First-principles data

1. gas-phase reaction V(NHMe)4 → V(NHMe)3 + NHMe: CCSD(T)//PBE0-D3(BJ) (remark: not checked against measurements) reaction enthalpy for bond cleavage at 298 K 328.4 kJ mol⁻¹
2. gas-phase reaction Se(SiMe3)Cl → SeCl + SiMe3: r²SCAN-D4//PBE0-D3(BJ) reaction enthalpy for bond cleavage at 298 K 311.7 kJ mol⁻¹
3. gas-phase reaction ScBr → Sc + Br: ωB97M-V//PBE0-D3(BJ) (remark: not checked against measurements; spin-contaminated; a ground state's spin is unsure) reaction enthalpy for bond cleavage at 298 K 362.7 kJ mol⁻¹, Gibbs free energy of reaction at 298 K and 1 bar 332 kJ mol⁻¹, Gibbs free energy of reaction at 500 K and 1 bar 311 kJ mol⁻¹, Gibbs free energy of reaction at 700 K and 1 bar 289 kJ mol⁻¹
4. the gas-phase reaction Ru(Me-amd)2(CO)2 → Ru(Me-amd)(CO)2 + Me-amd, Me-amd: N,N'-dimethylacetamidinato: ωB97M-V//PBE0-D3(BJ) (remark: not checked against measurements; unsure, as CCSD(T) disagrees) reaction enthalpy for bond cleavage at 298 K 296.3 kJ mol⁻¹, Gibbs free energy of reaction at 298 K and 1 bar 230 kJ mol⁻¹, Gibbs free energy of reaction at 500 K and 1 bar 182 kJ mol⁻¹, Gibbs free energy of reaction at 700 K and 1 bar 134 kJ mol⁻¹
5. gas-phase reaction TaF4(OH) → TaF4 + OH: CCSD(T)//PBE0-D3(BJ) (remark: not checked against measurements) reaction enthalpy for bond cleavage at 298 K 488.2 kJ mol⁻¹
6. the gas-phase reaction IrCp(CO)(NMe3) → IrCp(CO) + NMe3: CCSD(T)//PBE0-D3(BJ) (remark: not checked against measurements; a ground state's spin is unsure) reaction enthalpy for bond cleavage at 298 K 180.9 kJ mol⁻¹
7. gas-phase reaction Ru(nacnac)2 → Ru(nacnac) + nacnac, nacnac: N,N'-dimethyl-2,4-pentanediiminato: PBE0-D3(BJ) (remark: not checked against measurements; a ground state's spin is unsure) reaction enthalpy for bond cleavage at 298 K 416.7 kJ mol⁻¹, ΔS_rxn at 298 K and 1 bar 243 J/(mol K)
8. the gas-phase reaction ScCl3(OH2) → ScCl3 + H2O: ωB97M(2)//PBE0-D3(BJ) (remark: not checked against measurements) reaction enthalpy for bond cleavage at 298 K 122.7 kJ mol⁻¹
9. gas-phase reaction Ti(NMe2)2(OH)2 → Ti(NMe2)2(OH) + OH: r²SCAN-D4//PBE0-D3(BJ) (remark: not checked against measurements) reaction enthalpy for bond cleavage at 298 K 475.9 kJ mol⁻¹
10. gas-phase reaction Fe(tfac)3 → Fe(tfac)2 + tfac, tfac: trifluoroacetylacetonato: ωB97M-V//PBE0-D3(BJ) (remark: not checked against measurements; a ground state's spin is unsure) reaction enthalpy for bond cleavage at 298 K 210.8 kJ mol⁻¹, Gibbs free energy of reaction at 298 K and 1 bar 149 kJ mol⁻¹, Gibbs free energy of reaction at 500 K and 1 bar 104 kJ mol⁻¹, Gibbs free energy of reaction at 700 K and 1 bar 59 kJ mol⁻¹
11. gas-phase reaction ZnMe2 → ZnMe + Me: ωB97M(2)//PBE0-D3(BJ) (remark: the same calculation in ωB97M-V missed its lab check) reaction enthalpy for bond cleavage at 298 K 316.0 kJ mol⁻¹
12. the gas-phase reaction Si(SiH3)F3 → SiF3 + SiH3: ωB97M-V//PBE0-D3(BJ) reaction enthalpy for bond cleavage at 298 K 351.8 kJ mol⁻¹, Gibbs free energy of reaction at 298 K and 1 bar 304 kJ mol⁻¹, Gibbs free energy of reaction at 500 K and 1 bar 270 kJ mol⁻¹, Gibbs free energy of reaction at 700 K and 1 bar 238 kJ mol⁻¹
13. gas-phase reaction Ta(NEt)(NH2)3 → Ta(NEt)(NH2)2 + NH2: r²SCAN-D4//PBE0-D3(BJ) (remark: not checked against measurements) reaction enthalpy for bond cleavage at 298 K 410.2 kJ mol⁻¹
14. the gas-phase reaction Sc(OH)3 → Sc(OH)2 + OH: r²SCAN-D4//PBE0-D3(BJ) (remark: not checked against measurements) reaction enthalpy for bond cleavage at 298 K 515.9 kJ mol⁻¹
15. gas-phase reaction PF3 → PF2 + F: PBE0-D3(BJ) reaction enthalpy for bond cleavage at 298 K 527.4 kJ mol⁻¹, ΔS_rxn at 298 K and 1 bar 148 J/(mol K)
16. gas-phase reaction WOF4(OMe2) → WOF4 + Me2O: r²SCAN-D4//PBE0-D3(BJ) (remark: this method missed its lab check) reaction enthalpy for bond cleavage at 298 K 83.1 kJ mol⁻¹
17. gas-phase reaction AlMe2(NC4H8) → AlMe2 + NC4H8, NC4H8: pyrrolidino: r²SCAN-D4//PBE0-D3(BJ) (remark: not checked against measurements) reaction enthalpy for bond cleavage at 298 K 360.8 kJ mol⁻¹
18. gas-phase reaction Zr(NMe2)3(OEt) → Zr(NMe2)2(OEt) + NMe2: ωB97M(2)//PBE0-D3(BJ) (remark: not checked against measurements) reaction enthalpy for bond cleavage at 298 K 368.3 kJ mol⁻¹
19. gas-phase reaction SiH2Et2 → SiH2Et + Et: ωB97M-V//PBE0-D3(BJ) reaction enthalpy for bond cleavage at 298 K 364.5 kJ mol⁻¹, Gibbs free energy of reaction at 298 K and 1 bar 306 kJ mol⁻¹, Gibbs free energy of reaction at 500 K and 1 bar 265 kJ mol⁻¹, Gibbs free energy of reaction at 700 K and 1 bar 225 kJ mol⁻¹
20. gas-phase reaction TaCl4I → TaCl4 + I: PBE0-D3(BJ) reaction enthalpy for bond cleavage at 298 K 207.0 kJ mol⁻¹, ΔS_rxn at 298 K and 1 bar 138 J/(mol K)
21. gas-phase reaction Mo(OEt)5 → Mo(OEt)4 + OEt: ωB97M-V//PBE0-D3(BJ) (remark: not checked against measurements) reaction enthalpy for bond cleavage at 298 K 290.6 kJ mol⁻¹, Gibbs free energy of reaction at 298 K and 1 bar 227 kJ mol⁻¹, Gibbs free energy of reaction at 500 K and 1 bar 183 kJ mol⁻¹, Gibbs free energy of reaction at 700 K and 1 bar 139 kJ mol⁻¹
22. gas-phase reaction AlH2Cl → AlH2 + Cl: CCSD(T)//PBE0-D3(BJ) (remark: not checked against measurements) reaction enthalpy for bond cleavage at 298 K 497.7 kJ mol⁻¹
23. gas-phase reaction Hf(vinyl)(OMe)3 → Hf(OMe)3 + vinyl: CCSD(T)//PBE0-D3(BJ) (remark: not checked against measurements) reaction enthalpy for bond cleavage at 298 K 354.9 kJ mol⁻¹
24. gas-phase reaction RhCp(C4H6) → RhCp + butadiene, C4H6: butadiene: ωB97M(2)//PBE0-D3(BJ) (remark: not checked against measurements) reaction enthalpy for bond cleavage at 298 K 366.3 kJ mol⁻¹
25. gas-phase reaction SiH3(SH) → SiH3 + SH: CCSD(T)//PBE0-D3(BJ) (remark: not checked against measurements) reaction enthalpy for bond cleavage at 298 K 361.5 kJ mol⁻¹
26. gas-phase reaction Mo(iPrCp)2H2 → Mo(iPrCp)2H + H: r²SCAN-D4//PBE0-D3(BJ) (remark: not checked against measurements) reaction enthalpy for bond cleavage at 298 K 277.3 kJ mol⁻¹
27. gas-phase reaction RuO → Ru + O: PBE0-D3(BJ) (remark: not checked against measurements; spin-orbit coupling is treated only roughly) reaction enthalpy for bond cleavage at 298 K 449.6 kJ mol⁻¹, ΔS_rxn at 298 K and 1 bar 110 J/(mol K)
28. the gas-phase reaction SiCl4(NH2Me) → SiCl4 + MeNH2: PBE0-D3(BJ) (remark: not checked against measurements) reaction enthalpy for bond cleavage at 298 K 26.4 kJ mol⁻¹, ΔS_rxn at 298 K and 1 bar 156 J/(mol K)
29. gas-phase reaction HfCp2(NEt2)2 → HfCp2(NEt2) + NEt2: r²SCAN-D4//PBE0-D3(BJ) (remark: not checked against measurements) reaction enthalpy for bond cleavage at 298 K 274.9 kJ mol⁻¹
30. gas-phase reaction ZrMe2 → ZrMe + Me: PBE0-D3(BJ) (remark: not checked against measurements; a ground state's spin is unsure) reaction enthalpy for bond cleavage at 298 K 297.3 kJ mol⁻¹, ΔS_rxn at 298 K and 1 bar 137 J/(mol K)
31. gas-phase reaction Si(OH)2 → Si(OH) + OH: CCSD(T)//PBE0-D3(BJ) (remark: not checked against measurements) reaction enthalpy for bond cleavage at 298 K 523.0 kJ mol⁻¹
32. gas-phase reaction MoF5(SH) → MoF5 + SH: PBE0-D3(BJ) (remark: not checked against measurements) reaction enthalpy for bond cleavage at 298 K 128.7 kJ mol⁻¹, ΔS_rxn at 298 K and 1 bar 170 J/(mol K)